First-principles data

compound & symmetry & functional & remark & result \\
\hline
BaThTe4 & No. 12 & r²SCAN+rVV10 & - & volumetric mass density 6.89 g/cm³; energy relative to the most stable decomposition products 9 meV per atom; cohesive energy (E_coh) 4.58 eV atom⁻¹; density of states at the Fermi energy 0.09 per eV per atom \\
Li2GeVO5 & P4/nmm & DFT-r2SCAN & the magnetic order is undecided & largest local moment 0.70 Bohr magnetons; magnetization 0.00 T; E(lowest non-FM order) − E(FM) 0.0 meV per magnetic atom \\
Sc3Ni6Ge2 & Im-3m & PBEsol+DMFT at 600 K with a fixed double counting & - & smaller of the magnetic-ion shares of the valence and conduction band edge states in DMFT, taken as 0 when no gap exists or a wide band sets it 0.00 % \\
palmierite-type barium phosphate & - & DFT-r2SCAN & - & magnetic moment per atom 0.00 μB/atom \\
Fe5Co24 & I-43m & r²SCAN+DMFT at 600 K with a fixed double counting, paramagnetic & - & DMFT gap in the paramagnetic phase 0.0 eV; largest instantaneous local magnetic moment along one axis from DMFT 2.75 Bohr magnetons; maximum single-axis long-lived local moment of the paramagnetic phase from DMFT 2.49 Bohr magnetons \\
Fe8Ir(310) & No. 139 & DFT-r2SCAN & - & WF 4.03 eV \\
Rb2LiNbS4 & No. 2 & r²SCAN+rVV10 & - & bulk modulus B0 21 GPa \\
Rb2SiP2 & No. 72 & HSE06, on LAK's cells & - & dE_g/d(ln V) (HSE06) -0.81 eV; pressure derivative of the HSE06 energy gap 31.7 meV per GPa \\